DFT results

formula	symmetry	case	method	remark	result
1T-PtS2	P-3m1	Bi on the S site, on 1 of 18 sublattice sites	r2SCAN+D3(BJ)	-	lattice constant a 3.578 Å; mean distance from the doped site to its 3 nearest neighbours 2.713 Å
monoclinic Sn2NbS4Se2	C2/m	isolated sheet, 3L	optB88-vdW	-	work function 5.8 eV
monoclinic FrAsH	C2/m	-	HSE	doubtful: it includes the strain energy of another functional's geometry	energy of formation -0.3 eV/atom
monoclinic SnInPt2Ba(010)	P21/m	9.3 Å thick	GGA-PBEsol	-	surface energy 0.8 J/m2
W2C	-	(11-20) film, about 10 Å thick, with Mo for the outermost W	GGA-PBEsol	-	density of states within about 0.2 eV of the Fermi level 0.633 states/eV per atom
MgIr2Sn2	-	(10-10) film, about 12 Å thick (on the ordered crystal's own axes)	optB88-vdW	-	calculated band gap 0.0 eV
monoclinic Fe3Si4(001)	C2/m	4.4 Å thick	GGA-PBEsol	-	work function 4.5 eV
Sr2CoOsO6	I4/m	neutral Co vacancy, 40-atom cell	HSE	-	net spin moment of the cell 17 μB; largest spin moment on one atom 3.150 μB